Computed values

TM gives a (010)-oriented film of SrCaGa2 (thickness ≈ 8 Å, indices referred to the ordered cell, Ba substituted for the outermost Ca) a work function of 2.45 eV.
MACE-MPA-0+D3(BJ) (machine-learned potential) predicts that Br at the Se position (BrSe) (site 1 of 2) in YCu2BiO2Se2 (#99) (1 of 8 replaced) (remark: doubtful: the cell, or its vacuum, may be too small for this result) has a substitution energy of -0.38 eV.
PET-OMat-S+D3(BJ) (machine-learned potential) predicts that MoSSe (#51) has a volume of 18.6 Å³ per atom.
HSE predicts that CdSnPAs (#24) has a calculated widest gap near the Fermi level of 0.696 eV and a calculated gap between filled and empty levels of 0.696 eV.
rVV10 gives a freestanding sheet of HfZrVS6 (#8) (2-layer-thick film) a work function of 6.09 eV.
r²SCAN predicts that the WVO4(010) surface (#60) (11.0 Å thin film) (remark: not the ground state) has a surface energy of 1.44 J/m².
r²SCAN gives Ge at the P position (GeP) (site 1 of 2) in NaP2SbS6 (#4) (1 of 8 replaced) a substitution energy of 1.12 eV.
PBEsol+DMFT gives Ti6CoS2 (#189) a largest lasting moment of a d shell in the paramagnet of 0.137 μB, a largest instantaneous moment of a d shell of 1.630 μB and a mass enhancement of the quasiparticles of 1.208.
GGA-PBEsol predicts that the CaCu2As2(100) surface (#129) (8.2 Å thin film) has a work function of 4.24 eV.
r²SCAN gives Ag at the Cr position (AgCr) in L12-ordered CrPt3 (1 of 8 replaced) (remark: doubtful) a net spin moment of the cell of 20.39 μB.
GFN1-xTB (tight binding) gives Ge3Si7 (I-4m2) a calculated widest gap near the Fermi level of 0.275 eV and a calculated gap between filled and empty levels of 0.275 eV. Measurements on Si0.70Ge0.30 (alloy, amorphous) find an optical gap of 1.5 eV (film, hydrogenated (a-Si1-xGex:H)).
PET-OMat-S (machine-learned potential) predicts that Y3NiCu2Al3 (#189) has an elastic constant C44 of 55.40 GPa, a Poisson's ratio (Hill average) of 0.334, a longitudinal speed of sound in a polycrystal of 4.849 km/s, a transverse speed of sound in a polycrystal of 2.422 km/s and an elastic Debye temperature of 303.7 K.
BEEF-vdW predicts that Nb2Al3Pt3 (#59) has a calculated band gap of 0.00 eV.
optB88-vdW predicts that SrZnGa (#44) has a calculated band gap of 0.00 eV.
r²SCAN gives a neutral vacant Zr site (VZr) (site 5 of 5) in HfZr5NbN7 (#160) (42-atom cell, μ_i = μ_i(pure element)) (remark: doubtful) a formation energy of 2.68 eV.
r²SCAN+SOC predicts that the Ba2Au6Ge3(10-10) surface (#189) (6.8 Å thin film) (remark: doubtful: it includes the strain energy of another functional's geometry) has a surface energy of 0.72 J/m².